Simulation summary

| formula | symmetry | case | functional | remark | work function [eV] |
|---|---|---|---|---|---|
| Zn₂AgMg(100) slab | I4̄m2 | 4.1 Å thick | MGGAC | - | 3.8 |
| CoTiSi₄(112̄0) slab | R3̄m | 5.4 Å thick | HSEsol | - | 4.6 |
| Pb8Te | I4/mmm | (001) surface, 10.0 Å film | HSEsol | - | 3.9 |
| Ga₂Sr₂BaSi₂ | - | slab cut parallel to the (010) plane, thickness ≈ 12 Å, indices referred to the ordered cell | rev-vdW-DF2 | - | 3.5 |
| ordered PbS₀.₈Te₀.₂(001) slab | Immm | 10.6 Å thick | r2SCAN | doubtful | 4.4 |
| Nb₂O₃(001) slab | C2/c | 9.2 Å thick | HSE06 | - | 4.2 |
| Mo₂NbTi(110) slab | Fm3̄m | 6.7 Å thick | r2SCAN | - | 4.7 |
| PbZnYb(101̄0) slab | P6₃mc | 16.3 Å thick | r2SCAN | - | 4.3 |
| LaGa3 | C2/m | (100) surface, 10.9 Å film | HSEsol | - | 3.7 |
| In₃Rh₂ | - | slab cut parallel to the (0001) plane, thickness of about 11 Å, with substitution of the outermost In by Ga | HSE06 | - | 4.6 |
| V₃Ti₅C₂N₂(010) slab | Cm | 6.8 Å thick | r2SCAN | - | 3.9 |
| δ-Ni₃Nb(001) slab | - | 9.0 Å thick | PBEsol | - | 4.3 |
| BiLa₂Te(112̄0) slab | R3̄m | 4.6 Å thick | HSE06 | - | 2.9 |
| CoMn₃(110) slab | Fm3̄m | 7.9 Å thick | r2SCAN+rVV10 | - | 4.0 |
| CoTiP(001) slab | Pnma | 13.5 Å thick | HISS | - | 3.4 |
| CuAu₂(001) slab | I4/mmm | 11.0 Å thick | r2SCAN | doubtful | 5.0 |
| InNbTi₂(110) slab | Fm3̄m | 6.9 Å thick | HSE06 | - | 4.4 |
| TiMoC | I41md | (110) surface, 7.5 Å film | r2SCAN+SOC | - | 3.5 |
| PbTe₃(100) slab | P4/nmm | 8.9 Å thick | HSE06 | - | 4.6 |
| NbZr₄C₄(001) slab | I4/m | 9.3 Å thick | r2SCAN | - | 3.4 |
| Mo₄W₅ | - | slab cut parallel to the (100) plane, thickness of about 9 Å, with substitution of the outermost W by Ta | MGGAC | - | 4.2 |
| Al₂Ta₃C(001) slab | P4₁32 | 8.8 Å thick | MS1 | - | 4.0 |
| Zn₃CuHf₄(110) slab | P4/mmm | 11.4 Å thick | HSE06 | - | 4.3 |
| GaSF | - | I substituting for S in a sheet, 1 in 12 | r2SCAN | doubtful | 3.0 |